Calculated properties

DFT (r2SCAN) predicts that the copper fluoride CuF₃ (R3̄c, No. 167) (+2.4% biaxial strain in the (10-10) plane) has a c lattice constant of 13.24 Å, a D_calc of 4.084 g/cm³, a mean NN distance of 1.855 Å and an out-of-plane strain ε_⊥ for the (101̄0) orientation of -1.319 %.

hybrid DFT (HSE06) predicts that Al1 B1 In1 P3 (P3m1, No. 156) has a computed direct band gap of 0.892 eV, a directional harmonic mean hole mass ⟨1/m_h*⟩⁻¹ of 0.284 m0, a Hill-averaged shear modulus G_H of 49.86 GPa, an E_VRH of 126.5 GPa, an elastic stiffness constant C11 of 144.1 GPa and an elastic stiffness constant C12 of 51.95 GPa.

DFT-PBEsol predicts that ordered Mg₀.₇₅Zn₀.₂₅O (Pmmm, No. 47) (+1.2% biaxial strain in the (001) plane) (remark: without LO-TO splitting) has a highest-frequency Γ mode without LO–TO splitting of 559 1/cm.

r²SCAN+D4+SOC gives In2Ga2AsSb3 (Pmm2) (remark: doubtful: it includes the strain energy of another functional's geometry) a heat of formation of -0.23 eV atom⁻¹.

Stillinger-Weber (force field) predicts that Hg3 S1 Te2 (Cmc2₁, No. 36) has a wavenumber of the lowest-lying optical phonon at the Brillouin zone centre (negative if imaginary) of 41.73 1/cm.

hybrid DFT (HSE06) predicts that the Mn-Fe-Al-In compound Mn₂Fe₄Al₃In₃ (I4/mmm, No. 139) (remark: doubtful: it relaxed to a cell whose proportions differ from the given one's by over 8%) has a heat of formation of 0.03 eV atom⁻¹.

DFT-PBEsol gives rhombohedral BaTiO₃ (+1.6% biaxial strain in the (0001) plane) a wavenumber of the lowest-lying optical phonon at the Brillouin zone centre (negative if imaginary) of 147.0 1/cm.

SevenNet-0 (machine-learned potential) predicts that MgYNO (Pmc21) has a cell volume per atom of 14.9 Å3/atom.

DFT (r2SCAN) predicts that As1 Cd2 O6 Y1 (R3, No. 146) has a heat of formation of -1.97 eV atom⁻¹.

DFT (r2SCAN) predicts that Ge3 Mo1 Si1 W1 (Cm, No. 8) has a cell volume per atom of 14.6 Å3/atom.

DFT (r2SCAN) gives the scandium barium tantalum oxide ScBa₂TaO₆ (Amm2, No. 38) a cell volume per atom of 14.1 Å3/atom.

DFT (r2SCAN) predicts that Al5 N1 P4 (I4̄, No. 82) has a wavenumber of the lowest-lying optical phonon at the Brillouin zone centre (negative if imaginary) of 177.7 1/cm, a lattice thermal conductivity (κ_xx + κ_yy + κ_zz)/3 at 300 K of 58.52 W m⁻¹ K⁻¹, a κ_ph(300 K) perpendicular to the c axis of 59.55 W m⁻¹ K⁻¹, a κ_L,c(300 K) of 56.45 W m⁻¹ K⁻¹ and an average lattice thermal conductivity of the isotopically pure crystal at 300 K of 58.52 W m⁻¹ K⁻¹.

hybrid DFT (HSE06) predicts that the lanthanum platinum silicide LaPt₂Si (R3̄m, No. 166) has a DOS within ~0.2 eV of E_F of 0.344 states/eV per atom and a mean Fermi velocity ⟨v_F⟩ of 7.734 10⁵ m/s.

PBEsol+D3(BJ) gives hexagonal CdTe (+2% biaxial strain in the (11-20) plane) a wavenumber of the lowest-lying optical phonon at the Brillouin zone centre (negative if imaginary) of 18.68 1/cm.

hybrid DFT (HSE06) gives the Sc-Pt-Al compound ScPt₂Al₃ (P6/mmm, No. 191) (on the lattice of YPt2Al3) a computed E_gap of 0.00 eV.

optB88-vdW predicts that the lanthanum nickel palladium arsenide LaNiPdAs₂ (F222, No. 22) has a DOS within ~0.4 eV of E_F of 0.482 states/eV per atom.